First-principles data

compound	space group	case	functional	result
Al₃InP₄	Pm3̄m	-	DFT-LDA	calculated band-gap energy 0.00 eV
Sr₂TiSnO₆	I4/m	at a pressure of 6 GPa	GGA-PBE	static dielectric constant 28.2